Computed values

compound & case & method & remark & result \\
\hline
one Cl atom replacing one O atom in amorphous In-Ga-Zn oxide (In:Ga:Zn atomic ratio 1:3:6) & at an O site originally bonded to Ga at 1.82 Å, Ga at 1.83 Å, Zn at 1.98 Å & DD-PBE0 & a learned potential made the glass; not checked against measurements; one site in one model; includes a lasting rearrangement of the glass & ΔE_rxn of O vacancy filling (½Cl2 reference, charge 0 → +1, E_F = E_C, negative when favored) -0.39 eV \\
N on O's site in amorphous Ga-Zn oxide (Ga:Zn = 1:1) & at an O site originally bonded to Ga at 1.85 Å, Ga at 1.86 Å, Ga at 1.87 Å & DFT-HSE06 & a learned potential made the glass; not checked against measurements, and a related check on crystals missed; one site in one model & ΔE_rxn of O vacancy filling (½N2 reference, charge 0 → -1, E_F = E_C, negative when favored) -0.19 eV; ΔE_rxn of O vacancy filling (½N2 reference, charge +2 → -1, E_F = E_C, negative when favored) -2.03 eV \\
F dopant at the O site of amorphous Ga-Zn-O with cation ratio Ga:Zn = 1:5 & at an O site originally bonded to Zn at 1.82 Å, Zn at 2.05 Å, Zn at 2.12 Å, Zn at 2.18 Å & HISS & a learned potential made the glass; not checked against measurements; one site in one model & ΔE_rxn of O vacancy filling (½F2 reference, charge 0 → +1, E_F = E_C, negative when favored) -4.40 eV \\
chlorine substituting for oxygen in amorphous InGaZnO4 & at an O site originally bonded to Ga at 1.83 Å, Zn at 1.93 Å, Zn at 1.96 Å & DFT-r2SCAN & a learned potential made the glass; not checked against measurements; one site in one model; includes a lasting rearrangement of the glass & ΔE_rxn of O vacancy filling (½Cl2 reference, charge 0 → +1, E_F = E_C, negative when favored) -3.62 eV; ΔE_rxn of O vacancy filling (½Cl2 reference, charge +2 → +1, E_F = E_C, negative when favored) -2.66 eV \\
N on O's site in amorphous In-Ga oxide (In:Ga = 1:2) & mean over 3 sites with 1 In + 2 Ga around the replaced O & DFT-HSE06 & a learned potential made the glass; not checked against measurements, and a related check on crystals missed & ΔE_rxn of O vacancy filling (½N2 reference, charge +2 → -1, E_F = E_C, negative when favored) 0.60 eV \\
Cl on O's site in amorphous In-Zn oxide (In:Zn = 1:3) & at an O site originally bonded to In at 2.08 Å, In at 2.11 Å, Zn at 2.15 Å, In at 2.35 Å & DFT-r2SCAN & a learned potential made the glass; not checked against measurements; one site in one model; includes a lasting rearrangement of the glass & ΔE_rxn of O vacancy filling (½Cl2 reference, charge 0 → +1, E_F = E_C, negative when favored) -1.85 eV; ΔE_rxn of O vacancy filling (½Cl2 reference, charge +2 → +1, E_F = E_C, negative when favored) -0.89 eV \\
F dopant at the O site of amorphous Ga-Zn-O with cation ratio Ga:Zn = 2:1 & mean over 6 sites with 2 Ga + 1 Zn around the replaced O & DFT-HSE06 & a learned potential made the glass; not checked against measurements & ΔE_rxn of O vacancy filling (½F2 reference, charge +2 → +1, E_F = E_C, negative when favored) -4.81 eV \\